The etch step (*O)SiF3 + HF(g) → *OH + SiF4(g) (HF breaking the last Si-O back bond; once the site has reacted with 1 HF) on silanol-terminated alpha-quartz SiO₂ (0001) surface, 9.7 OH nm⁻², all geminal (1.44 nm² cell) was studied in ωB97M-V//r2SCAN+rVV10 with a CCSD(T) cluster correction (remark: r2SCAN+rVV10 missed its lab check on barriers; a higher saddle may lie on the way), where its forward activation barrier starting from the adsorbed reactant equals 1.64 eV, its transition state energy with respect to the separated reactants equals 1.20 eV and its reverse barrier height referenced to the adsorbed products equals 1.74 eV.